## Mg2ZnO3 in #156, -2.4% (0001) biaxial strain
r2SCAN results
length of lattice vector a: 3.189 angstrom
lattice constant c: 15.71 angstrom
ρ_calc: 3.888 g/cm3
mean nearest-neighbour (NN) spacing: 1.952 angstrom
d_min(Zn–first shell): 1.966 angstrom
longest Zn bond length in the first coordination shell: 1.976 angstrom